Computed values

| Formula | Symmetry | Theory | Frequency of the lowest Γ-point optical mode (negative values denote imaginary frequencies) [cm⁻¹] |
|---|---|---|---|
| L12 Ni$_3$Au | - | PET-OMat-S (machine-learned potential) | 134.9 |
| Sc$_3$As$_2$S | Immm | LDA | 114.4 |